DFT results

Calculations on a C atom (in C6H17N2OZr; bonded to 3 H and C; one of 2 alike) of the adsorbed product of the step O-Zr(NEtMe)3* + H2O → O-Zr(NEtMe)2(OH)* + HNEtMe (earlier: Zr(NEtMe)4 binds at O-H and loses NEtMe as HNEtMe) on α-cristobalite SiO2(101) with 4.9 single silanols per nm² (coverage 0.61 per nm²) with PBEsol ΔSCF on r2SCAN+rVV10 geometries (remark: not checked against measurements; the product may have lower forms) yield a core-level C 1s binding-energy shift (relative to C bonded to 3 H and C in gaseous Zr(NEtMe)4) of -0.38 eV.